Computed values

Q: What does PBEsol with the coupling to phonons give for BaPtSn3 (space group I4mm)?
A: The Sommerfeld coefficient γ is 5.14 mJ/(mol K²).

Task: estimate the PBEsol with the coupling to phonons result for B2 Mg1 Ni3 (space group P6_222, hexagonal).
Answer: Sommerfeld coefficient γ 2.85 mJ/(mol K²)

Q: What does PBEsol with the coupling to phonons give for B3 Ru1 (space group P-6m2, hexagonal)?
A: The Sommerfeld coefficient γ is 7.84 mJ/(mol K²).

Task: estimate the PBEsol with the coupling to phonons result for Li1 Ru2 Si1 (space group Fm-3m, cubic).
Answer: Sommerfeld coefficient γ 14.35 mJ/(mol K²)

Q: What does PBEsol with the coupling to phonons give for HfTi3Al2 (space group P-6m2)?
A: The Sommerfeld coefficient γ is 20.32 mJ/(mol K²).

Task: estimate the PBEsol with the coupling to phonons result for As1 Au1 Cs1 Rh1 (space group P4/nmm, tetragonal).
Answer: Sommerfeld coefficient γ 3.04 mJ/(mol K²)

Task: estimate the PBEsol with the coupling to phonons result for PaAl3 (space group Pm-3m).
Answer: Sommerfeld coefficient γ 15.10 mJ/(mol K²)

Q: What does PBEsol with the coupling to phonons give for Li1 Mg1 Pt1 Sc1 (space group F-43m, cubic)?
A: The Sommerfeld coefficient γ is 12.09 mJ/(mol K²).

Task: estimate the PBEsol with the coupling to phonons result for RhPd2Be2 (space group I4/mmm).
Answer: Sommerfeld coefficient γ 9.34 mJ/(mol K²)

Task: estimate the PBEsol with the coupling to phonons result for Ac2 Ag1 Cd1 (space group Fm-3m, cubic).
Answer: Sommerfeld coefficient γ 24.16 mJ/(mol K²)

Task: estimate the PBEsol with the coupling to phonons result for ScNi2P2 (space group I4/mmm).
Answer: Sommerfeld coefficient γ 4.11 mJ/(mol K²)